DFT results

Task: estimate the DFT-PBEsol result for Mg₂Zn₄SSe₂Te₃ (Pm, #6).
Answer: theoretical band gap 1.05 eV

Q: What does DFT-PBEsol give for RbHS (rubidium hydrogen sulfide) (R3m, #160) (at 3 GPa)?
A: The volume is 21.4 Å³/atom.

Q: What does DFT-HSE06 give for ScInS₂ (P6₃/mmc, #194) (remark: without LO-TO splitting)?
A: The highest zone-center phonon frequency is 377 cm-1.

Q: What does DFT-HSE06 give for RbBeP (P6̄m2, #187) (on the lattice of RbBeAs)?
A: The theoretical smallest direct gap is 1.806 eV.

Task: estimate the DFT-r2SCAN result for Ag5Sn (P-62m) (-2% biaxial strain in the (0001) plane).
Answer: strain normal to the (0001) plane 1.530 %

Q: What does MN15-L give for FeAgNi (I4mm, #107) (on the lattice of FeRhNi)?
A: The density of states within about 0.2 eV of the Fermi level is 0.756 states/eV per atom, the mean Fermi velocity is 3.784 10⁵ m/s, the spin polarisation near the Fermi level is -65.85 % and the largest spin moment on one atom is 3.083 μB.

Task: estimate the MACE-MPA-0 (machine-learned potential) result for Gd3ScS (Pm-3m).
Answer: shear modulus (Hill average) 24.53 GPa, Young's modulus (Hill average) 62.14 GPa, elastic constant C11 90.79 GPa, elastic constant C12 21.16 GPa, elastic constant C44 19.34 GPa and Poisson's ratio (Hill average) 0.267

Task: estimate the DFT-r2SCAN result for Lu₂OSeF₂ (R3̄m, #166).
Answer: lattice constant a 3.832 Å, lattice constant c 41.75 Å, density 9.063 g/cm³, mean distance to the nearest neighbour 2.333 Å, shortest distance from F to its first shell of neighbours 2.217 Å and longest distance from F to its first shell of neighbours 2.497 Å